With r2SCAN, we obtain for Li3Sc [Pm-3m] (remark: doubtful: the cell and its end members may not have kept one structure) a mixing enthalpy (reference states: Sc and Li, both in space group Fm-3m) of 247.2 meV/atom.

With PET-OMat-S (machine-learned potential), we obtain for LiSc [P4/mmm] (remark: doubtful: the cell and its end members may not have kept one structure) a mixing enthalpy (reference states: Sc and Li, both in space group Fm-3m) of 215.3 meV/atom.